First-principles data

## intermetallic Gd3Zn11 in Immm
DFT (r2SCAN) results
L* (CIELAB colour): 81
a*: -1
CIELAB b*: 2
C*_ab: 3

## Y3Ge3Si2 in P-62m
DFT (r2SCAN) results
average Bader volume of Y: 16.1 Å^3
average Bader volume of Ge: 25.1 Å^3
average Bader volume of Si: 21.7 Å^3

## thallium palladium uranium selenide TlPdUSe3 in Cmcm
hybrid DFT (HSE06) results
theoretical minimum direct energy gap: 0.73 eV

## intermetallic LuPtAl in Pnma
DFT (r2SCAN) results
elastic constant C44: 74.7 GPa
elastic constant C55: 21.1 GPa
elastic constant C66: 46.4 GPa